Simulation summary

Formula; Space group; Method; Result
AlMn₂Hf₂; P4/mbm, tetragonal; DFT (r2SCAN); "reflectance at 450 nm 51 %; reflectance at 550 nm 56 %; reflectance at 633 nm 57 %; reflectance at 650 nm 57 %"
La₆CS₅; C2/m, monoclinic; DFT (r2SCAN); "elastic shear modulus 46.5 GPa; Young's modulus 118 GPa; lateral contraction ratio ν 0.27; density 5.58 g cm⁻³; bulk modulus under hydrostatic loading 83.8 GPa; universal anisotropic index 1.2"